Calculations on PtSO [No. 160] with PBE+D3(BJ) yield a density ρ of 8.002 g/cm3, a mean nearest-neighbour distance of 2.209 Å, an a-axis lattice constant of 3.347 Å and an average Pt-site bond length (6 nearest neighbors) of 2.227 Å.

With DFT-PBEsol, we obtain for ordered NiGa$_{0.25}$Al$_{1.75}$ [No. 160] a density ρ of 4.599 g/cm3, a mean nearest-neighbour distance of 2.434 Å, an a-axis lattice constant of 3.976 Å, a c-axis length of 39.04 Å and an average Ni-site bond length (8 nearest neighbors) of 2.437 Å.

With rVV10, we obtain for HfSiCSn [No. 156] a density ρ of 7.630 g/cm3, a mean nearest-neighbour distance of 2.289 Å, an a-axis lattice constant of 3.250 Å, a c-axis length of 24.07 Å and an average distance from the Hf site to the atoms in its nearest-neighbour shell of 3.042 Å.

Calculations on LiBaBi [No. 187] with DFT-PBEsol yield a density ρ of 5.996 g/cm3, a mean nearest-neighbour distance of 3.098 Å, an a-axis lattice constant of 4.856 Å, a c-axis length of 4.790 Å and an average Bi-site bond length (3 nearest neighbors) of 2.804 Å.

With PBE+D3(BJ), we obtain for Ca$_4$BiI$_5$ [No. 139] a density ρ of 4.083 g/cm3, a mean nearest-neighbour distance of 3.108 Å, an a-axis lattice constant of 6.261 Å, a c-axis length of 20.83 Å and an average Bi-site bond length (6 nearest neighbors) of 3.104 Å.

Calculations on Zr$_2$NiCo$_3$ [No. 166] with DFT-PBE yield a density ρ of 8.398 g/cm3, a mean nearest-neighbour distance of 2.581 Å, an a-axis lattice constant of 4.897 Å, a c-axis length of 11.94 Å and an average Ni-site bond length (6 nearest neighbors) of 2.441 Å.

Calculations on HfNbSi$_4$W$_2$ [Pmm2] with DFT-r2SCAN yield a density ρ of 9.870 g/cm3, a mean nearest-neighbour distance of 2.574 Å, an a-axis lattice constant of 3.081 Å, a b lattice parameter of 7.729 Å, a c-axis length of 5.309 Å and an average Nb-site bond length (12 nearest neighbors) of 2.883 Å.

With DFT-r2SCAN, we obtain for RuTiCN [No. 156] a density ρ of 7.250 g/cm3, a mean nearest-neighbour distance of 2.049 Å, an a-axis lattice constant of 2.910 Å, a c-axis length of 10.93 Å and an average Ti-site bond length (6 nearest neighbors) of 2.145 Å.

With r²SCAN+D3(BJ), we obtain for W4S5Se3 [Cm] (Cm order with 40% unlike pairs) a density ρ of 8.293 g/cm3, a mean nearest-neighbour distance of 2.436 Å, an a-axis lattice constant of 25.92 Å, a b lattice parameter of 3.216 Å, a c-axis length of 5.569 Å and a ∠(a, c) of the conventional cell of 102.4 degrees.

Calculations on GaB3N2Sb2 [R3m] with rev-vdW-DF2 yield a density ρ of 5.576 g/cm3, a mean nearest-neighbour distance of 1.821 Å, an a-axis lattice constant of 3.426 Å, a c-axis length of 32.85 Å and an average distance from the Sb site to the atoms in its nearest-neighbour shell of 2.198 Å.

Calculations on magnesium difluoride [No. 74] (relaxed from C2/m) with DFT-PBE yield a density ρ of 1.852 g/cm3, a mean nearest-neighbour distance of 1.923 Å, an a-axis lattice constant of 3.905 Å, a b lattice parameter of 6.388 Å, a c-axis length of 8.958 Å and a minimum Mg–neighbor distance d$_{min}$ of 1.882 Å. As measured, MgF2 (sellaite, P42/mnm) has a density of 3.18 g/cm³.

With DFT-PBEsol, we obtain for Zr3Si3N8 [Pm] a density ρ of 4.125 g/cm3, a mean nearest-neighbour distance of 1.824 Å, an a-axis lattice constant of 8.122 Å, a b lattice parameter of 3.152 Å, a c-axis length of 8.254 Å and a ∠(a, c) of the conventional cell of 116.4 degrees.